Computed values

With GGA-PBEsol, we obtain for the (100) surface of Sn5SSe4 [I4/mmm] (6.3 Å film) (remark: doubtful) a workfunction of 4.2 eV. Calculations on the (110) surface of InAgZr2 [P4/mmm] (film thickness 8.8 Å) with HISS yield a workfunction of 3.9 eV. With HISS, we obtain for the (101) surface of Pd2La2Ca [P4/mbm] (film thickness 12.7 Å) a workfunction of 2.8 eV. Calculations on the (001) surface of Cd2Hg [I4/mmm] (film thickness 4.3 Å) with TASK (remark: doubtful) yield a workfunction of 4.2 eV. With HSE, we obtain for a sheet of Nb2MnS6 [C2/m] (1 monolayer) (remark: not the ground state) a workfunction of 6.0 eV. Calculations on a (100) film of Zr2Ge (thickness ≈ 10 Å, Hf substituted for the outermost Zr) with HSE yield a workfunction of 3.8 eV. Calculations on the (11-20) surface of AlCu2Ca [R3m] (film thickness 8.3 Å) with HSE yield a workfunction of 3.7 eV. With GGA-PBEsol, we obtain for the (100) surface of Al2Cu2Ca [I4/mmm] (film thickness 8.3 Å) a workfunction of 3.9 eV.